We ran r2SCAN on Sr2MgPt4Ga3 in P-4m2 and found that its C_abs/V of a small sphere in water (400–700 nm) is 28 μm²/μm³ and its C_abs/V of a small sphere in water (700–1350 nm) is 4.7 μm²/μm³.
We ran r2SCAN on hexagonal Ca2LaSi6 in No. 191 and found that its C_abs/V of a small sphere in water (400–700 nm) is 23 μm²/μm³ and its C_abs/V of a small sphere in water (700–1350 nm) is 4.3 μm²/μm³.
We ran r2SCAN on cubic Ni7Ga in No. 225 and found that its C_abs/V of a small sphere in water (400–700 nm) is 16 μm²/μm³ and its C_abs/V of a small sphere in water (700–1350 nm) is 3.5 μm²/μm³.
When Nb2PdSe4S2 in C2/m is calculated with r2SCAN+rVV10, the C_abs/V of a small sphere in water (400–700 nm) is 9.3 μm²/μm³ and the C_abs/V of a small sphere in water (700–1350 nm) is 4.9 μm²/μm³.
We ran r2SCAN on cubic Mn3Ge in No. 223 and found that its C_abs/V of a small sphere in water (400–700 nm) is 14 μm²/μm³ and its C_abs/V of a small sphere in water (700–1350 nm) is 6.0 μm²/μm³.
When tetragonal La2MgNi3Ge4 in No. 115 is calculated with r2SCAN, the C_abs/V of a small sphere in water (400–700 nm) is 16 μm²/μm³ and the C_abs/V of a small sphere in water (700–1350 nm) is 8.1 μm²/μm³.
When tetragonal CaIrSb2 in No. 129 is calculated with r2SCAN, the C_abs/V of a small sphere in water (400–700 nm) is 22 μm²/μm³ and the C_abs/V of a small sphere in water (700–1350 nm) is 5.5 μm²/μm³.
When tetragonal SrMg2GaGe in No. 107 is calculated with r2SCAN, the C_abs/V of a small sphere in water (400–700 nm) is 17 μm²/μm³ and the C_abs/V of a small sphere in water (700–1350 nm) is 6.9 μm²/μm³.
We ran r2SCAN on tetragonal Y3Ir5B2 in No. 127 and found that its C_abs/V of a small sphere in water (400–700 nm) is 16 μm²/μm³ and its C_abs/V of a small sphere in water (700–1350 nm) is 3.9 μm²/μm³.
We ran r2SCAN on tetragonal ScPt5Al in No. 123 and found that its C_abs/V of a small sphere in water (400–700 nm) is 9.0 μm²/μm³ and its C_abs/V of a small sphere in water (700–1350 nm) is 4.6 μm²/μm³.
When hexagonal Ca2Ga in No. 189 is calculated with r2SCAN, the C_abs/V of a small sphere in water (400–700 nm) is 36 μm²/μm³ and the C_abs/V of a small sphere in water (700–1350 nm) is 4.7 μm²/μm³.
We ran r2SCAN on Rh2BiSb in P-6m2 and found that its C_abs/V of a small sphere in water (400–700 nm) is 21 μm²/μm³ and its C_abs/V of a small sphere in water (700–1350 nm) is 5.3 μm²/μm³.
When tetragonal Ag2Au9Sb in No. 123 is calculated with r2SCAN, the C_abs/V of a small sphere in water (400–700 nm) is 23 μm²/μm³ and the C_abs/V of a small sphere in water (700–1350 nm) is 2.6 μm²/μm³.
We ran r2SCAN on tetragonal ScNi2Ge3 in No. 139 and found that its C_abs/V of a small sphere in water (400–700 nm) is 15 μm²/μm³ and its C_abs/V of a small sphere in water (700–1350 nm) is 6.1 μm²/μm³.
We ran r2SCAN on V2H in C2/m and found that its C_abs/V of a small sphere in water (400–700 nm) is 10 μm²/μm³ and its C_abs/V of a small sphere in water (700–1350 nm) is 4.7 μm²/μm³.
We ran r2SCAN on tetragonal TiPd6Sb in No. 123 and found that its C_abs/V of a small sphere in water (400–700 nm) is 11 μm²/μm³ and its C_abs/V of a small sphere in water (700–1350 nm) is 2.7 μm²/μm³.